Simulation summary

## Ce-doped polar orthorhombic Hf$_{0.5}$Zr$_{0.5}$O$_2$ (Pca2₁) with Ce on 12.5% of cation sites, (111) epitaxial film, biaxial strain of +2%, alloy modelled by one Hf$_{14}$Zr$_{14}$Ce$_4$O$_{64}$ SQS, spatially uniform switching via a tetragonal structure
r2SCAN+rVV10 results
remark: not checked against measurements
ferroelectric switching barrier: 29.8 meV per formula unit
energy of the switched state relative to the initial state, with the dopant sites unchanged: -4.6 meV per formula unit
spontaneous polarization P$_s$ (half the switched charge along c): 42.7 μC cm⁻²
spontaneous polarization in the film thickness direction: 24.3 μC cm⁻²

## Mg and Ti co-doped wurtzite AlN (16.7% and 16.7% of cation sites, respectively), (0001) film biaxially strained by +1%, one Al$_{32}$Mg$_8$Ti$_8$N$_{48}$ SQS, P reversal in 48 f.u., lowest path found, path unconstrained
DFT-PBEsol results
remark: not checked against measurements
ferroelectric switching barrier: 61.9 meV per formula unit

## wurtzite-type ZnO with cadmium substituted on 25% of the cation sites, (0001)-oriented film at +2% epitaxial strain, biaxial, one Zn$_{36}$Cd$_{12}$O$_{48}$ special quasirandom structure, uniform switching through the hexagonal layered (h-BN-type) phase
HSE06 on r2SCAN+rVV10 geometries results
remark: not checked against measurements
ferroelectric switching barrier: 174.4 meV per formula unit

## polar orthorhombic (Pca21) HfO2 with Nd on 6.25% of the cation sites and compensating vacancies on 1.56% of the O sites, (001) film at -2% biaxial strain, one quasi-random Hf30Nd2O63 cell, lowest unconstrained path found for polarization reversal in 32 formula units
DFT (r2SCAN) results
remark: not checked against measurements
ferroelectric switching barrier: 29.1 meV per formula unit